{"formula": "tetragonal BW₂(101) surface", "sg": "I4/mcm", "case": "7.2 Å thick film", "xc": "SevenNet-0 (machine-learned potential)", "surface energy σ [J/m^2]": 3.4}
{"formula": "Hf2WTiC4", "sg": "R3m", "case": "(11-20) surface, 6.3 Å film", "xc": "r2SCAN+SOC", "remark": "doubtful: it includes the strain energy of another functional's geometry", "surface energy σ [J/m^2]": 3.3}
{"formula": "tetragonal AsCeORu(100) surface", "sg": "P4/nmm", "case": "4.1 Å thick film", "xc": "MACE-MPA-0 (machine-learned potential)", "surface energy σ [J/m^2]": 1.1}
{"formula": "tetragonal AuLaO(101) surface", "sg": "P4/nmm", "case": "14.1 Å thick film", "xc": "r2SCAN", "surface energy σ [J/m^2]": 0.7}
{"formula": "orthorhombic SbSnTi(010) surface", "sg": "Fddd", "case": "12.1 Å thick film", "xc": "HSE12", "remark": "doubtful: it includes the strain energy of another functional's geometry", "surface energy σ [J/m^2]": 1.0}
{"formula": "TiCrMnAl", "sg": "F-43m", "case": "(110) surface, 8.4 Å film", "xc": "PBEsol", "surface energy σ [J/m^2]": 2.4}
{"formula": "tetragonal IS₄Ti₂Y(101) surface", "sg": "P4/mmm", "case": "12.4 Å thick film", "xc": "PBEsol", "surface energy σ [J/m^2]": 0.3}
{"formula": "monoclinic Bi₃Ca₂In₂(001) surface", "sg": "C2/m", "case": "10.5 Å thick film", "xc": "HSE06", "remark": "doubtful: it includes the strain energy of another functional's geometry", "surface energy σ [J/m^2]": 0.5}
{"formula": "hexagonal Ge₂Nb(0001) surface", "sg": "P6₄22", "case": "9.0 Å thick film", "xc": "HSE12", "remark": "doubtful: it includes the strain energy of another functional's geometry", "surface energy σ [J/m^2]": 2.1}
{"formula": "tetragonal Au₄Nb(100) surface", "sg": "I4/m", "case": "9.6 Å thick film", "xc": "PBEsol", "surface energy σ [J/m^2]": 1.8}
{"formula": "cubic NpTe(110) surface", "sg": "Pm-3m", "case": "7.8 Å thick film", "xc": "r2SCAN", "remark": "doubtful: it includes the strain energy of another functional's geometry", "surface energy σ [J/m^2]": 0.5}
{"formula": "Nb4W3Mo4", "sg": "C2/m", "case": "(110) surface, 13.3 Å film", "xc": "LDA", "remark": "doubtful: it includes the strain energy of another functional's geometry", "surface energy σ [J/m^2]": 3.4}
{"formula": "monoclinic AlCoCu(100) surface", "sg": "P2₁/m", "case": "3.8 Å thick film", "xc": "PBEsol", "surface energy σ [J/m^2]": 1.9}
{"formula": "Sr2NiGe2", "sg": "C2/m", "case": "(010) surface, 4.3 Å film", "xc": "SG4", "remark": "doubtful: it includes the strain energy of another functional's geometry", "surface energy σ [J/m^2]": 0.8}
{"formula": "tetragonal Cd₅SSe₄(100) surface", "sg": "I-4m2", "case": "6.4 Å thick film", "xc": "HSE06", "surface energy σ [J/m^2]": 0.4}
{"formula": "tetragonal Ir₄Ti₄Zr₅(110) surface", "sg": "I4/m", "case": "14.9 Å thick film", "xc": "r2SCAN", "surface energy σ [J/m^2]": 2.2}
{"formula": "Mg7Sn", "sg": "I4/mmm", "case": "(100) surface, 8.9 Å film", "xc": "PBEsol", "surface energy σ [J/m^2]": 0.8}
{"formula": "Y2NiAs2", "sg": "P63/mmc", "case": "(11-20) surface, 4.0 Å film", "xc": "HSE03", "remark": "doubtful: it includes the strain energy of another functional's geometry", "surface energy σ [J/m^2]": 1.2}
{"formula": "tetragonal Mg₄Y₅Zn(101) surface", "sg": "P4/mmm", "case": "10.8 Å thick film", "xc": "HSE06", "remark": "doubtful: it includes the strain energy of another functional's geometry", "surface energy σ [J/m^2]": 1.1}
{"formula": "orthorhombic CdTe(001) surface", "sg": "Pnma", "case": "15.3 Å thick film", "xc": "HSE06", "surface energy σ [J/m^2]": 0.1}
{"formula": "monoclinic Ag₂Cr₂MnS₆(010) surface", "sg": "C2/m", "case": "10.2 Å thick film", "xc": "r2SCAN", "surface energy σ [J/m^2]": 0.7}
{"formula": "Rb2LiCrI6", "sg": "P-3m1", "case": "(10-10) surface, 6.8 Å film", "xc": "r2SCAN+rVV10", "remark": "doubtful: it includes the strain energy of another functional's geometry", "surface energy σ [J/m^2]": 0.1}
{"formula": "tetragonal Mg₂Sn₂Sr(100) surface", "sg": "P4/nmm", "case": "9.5 Å thick film", "xc": "MS-PBEl", "remark": "doubtful: it includes the strain energy of another functional's geometry", "surface energy σ [J/m^2]": 0.6}
{"formula": "orthorhombic CsFH₂Na₂(010) surface", "sg": "Immm", "case": "11.5 Å thick film", "xc": "PET-MAD-S 1.6 (machine-learned potential)", "surface energy σ [J/m^2]": 0.3}